Crystal & System & Method & Remark & Mean adsorption energy per O atom (O taken from gaseous H2O minus H2, negative if exothermic) [eV] \\
\hline
layer of atomic O on the Si-terminated IrSi(011) surface & axes b < a < c, 5.1 O atoms/nm² & rev-vdW-DF2 & this method missed its lab check on pure metals; the layer reconstructs the surface, and other reconstructions may be lower; metastable, as a structure with a displaced host atom lies lower & -0.16 \\
layer of atomic O on the Ru(0001) surface & O areal density 5.2 atoms nm⁻² & BEEF-vdW on rescaled rev-vdW-DF2 geometries & the same calculation in rev-vdW-DF2 missed its lab check on pure metals & -0.24 \\
layer of atomic O on the Al/Rh-terminated RhAl(110) surface & O areal density 5.3 atoms nm⁻² & BEEF-vdW on rescaled rev-vdW-DF2 geometries & the same calculation in rev-vdW-DF2 missed its lab check on pure metals & -0.69 \\
a layer of atomic O on the Rh(100) surface & 10.4 O atoms/nm² & BEEF-vdW on rescaled rev-vdW-DF2 geometries & the same calculation in rev-vdW-DF2 missed its lab check on pure metals; the layer reconstructs the surface, and other reconstructions may be lower & 0.79 \\